Calculated properties

rhombohedral CsLuS2 [R-3m]; r²SCAN+rVV10; net spin moment 0.00 μ_B/atom
orthorhombic Y2Co3Ru2B4 [Fmmm]; GGA-PBE; net spin moment 0.00 μ_B/atom
tetragonal CaW2Al4 [I4/mmm]; r²SCAN; net spin moment 0.00 μ_B/atom
ThRhGe [Cmcm]; r²SCAN; net spin moment 0.00 μ_B/atom
cubic RbIO3 (rubidium iodate) [I-43m]; r²SCAN; net spin moment 0.00 μ_B/atom
TiPt3 [I4/mmm]; r²SCAN; net spin moment 0.00 μ_B/atom
A-type thulium oxyorthosilicate; r²SCAN (remark: 4f moments left out); net spin moment 0.00 μ_B/atom
orthorhombic ZrRuSi [Pnma]; GGA-PBEsol; net spin moment 0.00 μ_B/atom
TlBiO3 [R3c]; r²SCAN; net spin moment 0.00 μ_B/atom
Be3Te2Br2 [I-42d]; r²SCAN+rVV10; net spin moment 0.00 μ_B/atom
Cs4Au7Sn2 [R-3m]; GGA-PBE; net spin moment 0.00 μ_B/atom
trigonal WSeS (tungsten sulfoselenide) [P-3m1]; r²SCAN+D4; net spin moment 0.00 μ_B/atom
cubic ThO2 (thorium dioxide) [Fm-3m]; HSE; net spin moment 0.00 μ_B/atom
rhombohedral Ba2LaSbO6 [R-3]; r²SCAN; net spin moment 0.00 μ_B/atom
TlAcTe2 [Fm-3m]; r²SCAN+rVV10; net spin moment 0.00 μ_B/atom
BaIr3P2 [P6/mmm]; r²SCAN; net spin moment 0.00 μ_B/atom
orthorhombic NaTl2O2F3 [Pmmn]; GGA-PBE; net spin moment 0.00 μ_B/atom
rhombohedral Rb2BaW2O8 [R-3m]; r²SCAN; net spin moment 0.00 μ_B/atom
tetragonal ZrNF (zirconium nitride fluoride) [P-42_1m]; HSE06+D3; net spin moment 0.00 μ_B/atom
CeB2C2 [P4/mbm]; r²SCAN+rVV10; net spin moment 0.19 μ_B/atom
tetragonal BaIr2Ga2 [I4/mmm]; r²SCAN; net spin moment 0.00 μ_B/atom
tetragonal ZrCl2F2 [I4/mmm]; r²SCAN+rVV10; net spin moment 0.00 μ_B/atom
orthorhombic PbAlF7 [Imma]; r²SCAN; net spin moment 0.00 μ_B/atom
RhCu4Zn [Cmmm]; r²SCAN; net spin moment 0.00 μ_B/atom
Ba2AlNbO6 [Fm-3m]; r²SCAN; net spin moment 0.00 μ_B/atom
rhombohedral Y5H7Se4 [R3m]; r²SCAN+rVV10; net spin moment 0.00 μ_B/atom
cubic Lu3ThP4 [Pm-3m]; r²SCAN; net spin moment 0.00 μ_B/atom
monoclinic Tl2BiCu3Se4 [P2_1/m]; r²SCAN+rVV10; net spin moment 0.00 μ_B/atom
Hf2PdBi2 [I4/mmm]; r²SCAN; net spin moment 0.00 μ_B/atom
trigonal CsAcO2 [P-3m1]; r²SCAN+rVV10; net spin moment 0.00 μ_B/atom
cubic Ag2BeCl4 [Fd-3m]; r²SCAN; net spin moment 0.00 μ_B/atom
Na3LiMo2O8 [C2/c]; r²SCAN; net spin moment 0.00 μ_B/atom